Calculated properties

| formula | space group | functional | result | experiment |
|---|---|---|---|---|
| Be₉Te₆Se₂Br₂ | #35 | r2SCAN+rVV10 | formation enthalpy -0.63 eV/atom | - |
| GaTlSiTe₄ | #82 | r2SCAN | formation enthalpy -0.27 eV/atom | - |
| CsNi4S4 | R-3m | PBE | signed distance to the hull of all other phases (positive above) 31 meV per atom | - |
| niobium monoxide | #221 | r2SCAN | formation enthalpy -2.22 eV/atom | formation enthalpy = -405.8 kJ/mol (298 K) |